Simulation summary

| Crystal | System | Theory | Remark | Energy of mixing from ZnSnBr6 and ZnSnI6 as such sheets [meV/atom] |
|---|---|---|---|---|
| SnZnI5Br | 2D slab | rSCAN | doubtful: it includes the strain energy of another functional's geometry | 3.251 |